Computed values

Crystal & Symmetry & Case & Method & Remark & Result \\
\hline
scandium thiophosphate & P$\bar{1}$, no. 2 & - & r²SCAN+rVV10 & - & formation energy -1.09 eV/atom \\
trirutile-type magnesium bismuthate & - & - & r²SCAN+U+rVV10 & - & rigidity modulus 70 GPa; Young's modulus (Y) 181 GPa \\
Y$_{2}$PtSn & Fm$\bar{3}$m, no. 225 & - & DFT (r2SCAN) & - & magnetization M 0.00 μB/atom \\
Ni$_{2}$Ge$_{3}$O$_{8}$ & C2/m, no. 12 & neutral oxygen vacancy (VO) & r²SCAN+U & - & change in total cell magnetization due to one vacancy 0.00 Bohr magnetons \\
ZnAu2SnTe3S & Cc & - & r²SCAN+rVV10 & - & bulk modulus B 31 GPa \\
ordered ScTe$_{0.75}$Se$_{0.25}$ & Cmmm, no. 65 & - & r²SCAN+rVV10 & - & cell volume per atom 23.9 Å^3/atom \\
Bi$_{3}$In$_{3}$Se$_{8}$ & R$\bar{3}$m, no. 166 & (10$\bar{1}$1)-oriented surface & r²SCAN+rVV10 & - & surface energy per unit area 0.31 J m-2 \\
Cr$_{4}$ZnGaC$_{2}$ & P$\bar{6}$m2, no. 187 & - & r²SCAN+rVV10 & - & formation energy -0.05 eV/atom \\
In$_{2}$SiTe$_{6}$ & C2/c, no. 15 & (22$\bar{1}$)-oriented surface & DFT (r2SCAN) & perhaps lowered by a distortion & surface energy per unit area 0.17 J m-2 \\
Sc$_{3}$AlO$_{6}$ & R$\bar{3}$, no. 148 & - & a learned potential, on slabs that it relaxed and DFT didn't & - & mean surface energy γ of the equilibrium morphology (slabs relaxed by ML force field, not by DFT) 1.70 J m-2; fractional contribution of the dominant facet family to the Wulff surface area, using MLFF-relaxed rather than DFT-relaxed slabs 39 %; equilibrium morphology flatness from MLFF-optimised slabs without DFT re-optimisation 1.07; equilibrium crystal shape (ECS) elongation from MLFF-relaxed slabs without DFT relaxation 1; Wulff shape sphericity (MLIP-relaxed slabs, no DFT relaxation) 0.925 \\
CuGa5Se8 & P-42m & - & DD-r²SCANH with spin-orbit coupling & - & excess of the smallest direct bandgap over the fundamental bandgap at the DD-r2SCANH level 0.04 eV \\
Hf$_{7}$IrO$_{16}$ & P1, no. 1 & (001)-oriented surface & DFT (r2SCAN) & may be polar & surface energy per unit area 1.43 J m-2 \\